surface reaction W(CH3)Br_ads → W(CH3)_ads + Br_ads on single-crystal W(110)
functional: rev-vdW-DF2
dTS(W-Br), breaking bond: 3.31 Å
ν_imag of the transition state (magnitude, slab frozen): 56 cm-1
net QTAIM charge on the adsorbate in the transition state: -0.70 e
ZPE correction to the forward barrier: -0.01 eV